Computed values

| Crystal | Space group | Functional | Result | expt. |
|---|---|---|---|---|
| PuLaO5 | No. 15 | r2SCAN meta-GGA | CBM effective mass 3.70 m₀ | - |
| KCuCdF6 | Imma | r2SCAN meta-GGA | 2p orbital population per F atom (occupied states) 5.7; occupied F 2p band center relative to the valence band maximum -2.18 eV | - |
| InAg2Mg | No. 123 | r2SCAN meta-GGA | shear elastic modulus 19.8 GPa; Young's modulus 54.4 GPa; Poisson ratio (ν) 0.37; calculated density 7.75 g/cc; K 69.7 GPa; universal anisotropic index 3.5 | - |
| trogtalite (CoSe2) | - | HSE06 hybrid DFT | theoretical band gap Eg 0.00 eV | band gap 0 eV (pyrite, a metal, no gap) |
| OsBa2RbO5 | No. 71 | r2SCAN meta-GGA | hole effective mass along the a axis 7.8 m₀; mh* (∥ b) 8.4 m₀; m*h,∥c 28 m₀ | - |
| Pb4O(BO3)(PO4) | P21/c | r2SCAN meta-GGA | Vzz at the B nucleus 2.67 ×10²¹ V/m²; EFG asymmetry parameter η at the B site 0.11; absolute value of eQV_zz/h at the boron nucleus 2.62 MHz; highest NQR transition frequency for B 1.31 MHz; Vzz at the P nucleus 0.34 ×10²¹ V/m²; EFG asymmetry parameter η at the P site 0.76 | - |
| ZrRb2Cl2F4 | No. 12 | r2SCAN meta-GGA | 4p orbital population per Rb atom (occupied states) 6.0; occupied Rb 4p band center relative to the valence band maximum -7.66 eV; 4d orbital population per Zr atom (occupied states) 1.6; occupied Zr 4d band center relative to the valence band maximum -2.74 eV; 3p orbital population per Cl atom (occupied states) 5.6; occupied Cl 3p band center relative to the valence band maximum -0.54 eV | - |
| CoCuAs2O7 | No. 1 | HSE06 hybrid DFT | maximum magnitude of the atomic-sphere moment μ(Co) 2.60 μB; maximum magnitude of the atomic-sphere moment μ(Cu) 0.78 μB | - |
| Sn2Pd8S | No. 71 | r2SCAN meta-GGA | mean Bader charge on palladium atoms -0.16 e; mean Bader charge on tin atoms 0.83 e; mean Bader charge on sulfur atoms -0.38 e | - |
| InSc4 | No. 139 | r2SCAN meta-GGA | plasma frequency ωp 2.54 eV; Fermi velocity vF (rms) 3.32 ×10⁵ m/s; product of electrical resistivity ρ and carrier mean free path λ 27.1 ×10⁻¹⁶ Ω m²; minimum plasma frequency 1.11 eV; Drude plasma energy (maximum over directions) 3.01 eV; best-axis ρλ 19.8 ×10⁻¹⁶ Ω m² | - |
| Ba2ScTaS6 | R-3m | r2SCAN meta-GGA | CBM effective mass 0.32 m₀ | - |
| HfTiInN | P-3m1 | r2SCAN meta-GGA | unscreened Drude plasma energy 3.23 eV; lowest principal unscreened plasma frequency 2.26 eV; energy of the lowest plasmon mode 14.56 eV; total solar absorptance of an opaque surface 45 %; T_vis of a 10 nm film 21 %; hyperbolic spectral bandwidth Δ(ħω) 0.00 eV | - |
| PtV | No. 51 | r2SCAN meta-GGA | N(EF) including spin-orbit coupling 0.67 per eV per atom; cohesive energy per atom with spin-orbit coupling (SOC) 5.53 eV/atom | - |
| Zr2CrCoIr2Al2 | P-4m2 | r2SCAN meta-GGA | ε″ (interband, 0.5 eV) 7.8; ε″ (interband, 0.75 eV) 12; ε″ (interband, 1 eV) 17; ε″ (interband, 1.25 eV) 21; ε″ (interband, 1.5 eV) 21; ε″ (interband, 2 eV) 17 | - |
| Bi2Rb2CsCl9 | No. 164 | r2SCAN+rVV10 | 5p orbital population per Cs atom (occupied states) 6.0; occupied Cs 5p band center relative to the valence band maximum -7.01 eV; 4p orbital population per Rb atom (occupied states) 6.0; occupied Rb 4p band center relative to the valence band maximum -9.78 eV; 6s orbital population per Bi atom (occupied states) 2.0; occupied Bi 6s band center relative to the valence band maximum -9.15 eV | - |
| Ca6Sn2NH | Fm-3m | r2SCAN meta-GGA | nearest-neighbour bond length d(Ca–N) 2.36 angstrom; nearest-neighbour bond length d(Ca–H) 2.55 angstrom; nearest-neighbour bond length d(Ca–Sn) 3.47 angstrom | - |